DFT results

Task: estimate the BEEF-vdW on rev-vdW-DF2 geometries result for an ordered monolayer of the alkyne C14H26 (R-C≡CH → RCC* + ½ H2, R = dodecyl) on pristine Cu(111) (5.21 molecules/nm², 2 per cell) (remark: this kind of calculation missed its lab check; such changes were mostly too negative).
Answer: overlayer-induced change in work function ΔW -1.80 eV